DFT results

Within r2SCAN+rVV10, CsAg3S2 (P-3m1) is found to have a calculated band gap of 2.2 eV.